Calculated properties

At the SevenNet-0 (machine-learned potential) level, Hf$_{5}$CrN$_{6}$ in C2/m (remark: not the ground state; without LO-TO splitting) shows a highest zone-center phonon of 492 cm⁻¹.
At the SOGGA level, Cs$_{2}$HfF$_{4}$Br$_{2}$ in C2/m shows a computed band gap of 4.97 eV.